DFT results

With MS-PBEl, we obtain for orthorhombic Ni2 Se1 (Cmcm) (+2% uniaxial strain along [001]) a density of electronic states g(E) within roughly 0.2 eV on either side of the Fermi level of 1.021 states/eV per atom.